First-principles data

- MgCd5SSe2Te3 (space group Cm, No. 8): PET-OMAD-S (machine-learned potential) E_f -0.55 eV atom⁻¹
- Hf4C3N (space group Pm-3m, No. 221): GGA-PBE Debye temperature from elastic constants 549.0 K